CuMn2O5 [C2/c]; r²SCAN; average copper spin moment with its induced spin polarisation included 0.81 μB; average manganese spin moment with its induced spin polarisation included 2.9 μB
titanium molybdenum fluoride TiMoF$_6$ [C2/m, No. 12]; r2SCAN+U; average titanium spin moment with its induced spin polarisation included 1 μB; average molybdenum spin moment with its induced spin polarisation included 3 μB